Calculated properties

At the hybrid DFT (HSE06) level, Sn3C5 (P-43m) (remark: doubtful: it includes the strain energy of another functional's geometry) shows a mixing energy relative to C and Sn in the Fd-3m structure of 1237 meV per atom.